DFT results

compound, symmetry, case, theory, remark, result
InGaBiI, P63mc, -, r2SCAN+D3(BJ), doubtful, density of states within about 0.2 eV of the Fermi level 0.053 states/eV per atom
SbB3N4, Pmm2, -, GFN1-xTB (tight binding), -, density of states within about 0.2 eV of the Fermi level 0.317 states/eV per atom
Pd2InSb, P4/mmm, -, PBE, doubtful, density of states within about 0.2 eV of the Fermi level 0.442 states/eV per atom
Ba1 Nb1 O6 Sr1 Ti1, "P4mm, #99", -, PBE, -, density of states within about 0.2 eV of the Fermi level 0.200 states/eV per atom
calcium iron niobium oxide (Ca2FeNbO6), "P4/mmm, #123", -, PBE, -, density of states within about 0.2 eV of the Fermi level 0.277 states/eV per atom; spin polarisation near the Fermi level -37.31 %; largest spin moment on one atom 3.281 μB
KPdIn, F-43m, at 1.5 GPa, PBE, -, density of states within about 0.2 eV of the Fermi level 0.522 states/eV per atom
NbWSSe3, P3m1, -3% biaxial strain in the (0001) plane, PBE+D3(BJ), -, "density of states within about 0.2 eV of the Fermi level 0.551 states/eV per atom; energy relative to the unstrained cell 26.79 meV/atom; mean in-plane stress, positive in tension -7.327 GPa"
palladium boride (PdB), "Pnma, #62", in the unit cell of CoB, PBEsol, -, density of states within about 0.2 eV of the Fermi level 0.225 states/eV per atom
hafnium niobium nitride (Hf3Nb2N5), "R-3m, #166", under uniaxial strain of -1% in the [1-100] direction, r2SCAN, -, "density of states within about 0.2 eV of the Fermi level 0.333 states/eV per atom; energy relative to the unstrained cell 1.398 meV/atom; uniaxial stress, positive in tension -3.874 GPa"
Al1 As2 B1, "C2/m, #12", -, r2SCAN+rVV10, -, density of states within about 0.2 eV of the Fermi level 0.079 states/eV per atom
PdSe, P63/mmc, -, PBE, -, density of states within about 0.2 eV of the Fermi level 0.465 states/eV per atom; mean Fermi velocity 4.562 10⁵ m/s; energy relative to the P42/m structure 61.31 meV/atom
intermetallic TaW2, "I4/mmm, #139", -, PBEsol, -, density of states within about 0.2 eV of the Fermi level 0.366 states/eV per atom; mean Fermi velocity 8.158 10⁵ m/s
CuGaO2 (copper gallium oxide), "Cmc21, #36", "+1.6% strain along [001], no Poisson relaxation", rev-vdW-DF2, doubtful, density of states within about 0.2 eV of the Fermi level 0.173 states/eV per atom
Cl6 K1 P1 Sn2, "P4/mmm, #123", in the unit cell of RbSn2PCl6, WC, -, density of states within about 0.2 eV of the Fermi level 1.381 states/eV per atom
NaTl-type LiZn, -, -, LDA (VWN), -, density of states within about 0.2 eV of the Fermi level 0.304 states/eV per atom; mean Fermi velocity 10.10 10⁵ m/s
rock-salt lanthanum monosulfide, "Fm-3m, #225", -, rSCAN, -, density of states within about 0.2 eV of the Fermi level 0.464 states/eV per atom; mean Fermi velocity 8.628 10⁵ m/s